DFT results

formula & space group & system & theory & γ$_{surf}$ [J/m²] \\
\hline
(10-10)-oriented As$_2$Ga$_3$Sb surface & P31m & thickness t = 12.3 Å & r2SCAN & 0.51 \\